Calculated properties

Task: estimate the hybrid DFT (HSE06) result for N on O's site with added H near the interface of amorphous Al2O3 on β-Ga2O3(-201) (depth 3.3 Å in β-Ga₂O₃ (from interface 1)) (remark: one site in one model; not checked against measurements).
Answer: binding energy (positive if bound) relative to interstitial H 4.3 Å into the β-Ga2O3 (Fermi level at mid-gap of β-Ga2O3) 1.32 eV and binding energy (positive if bound) relative to interstitial H 4.3 Å into the β-Ga2O3 (Fermi level at the CBM of β-Ga2O3) 2.00 eV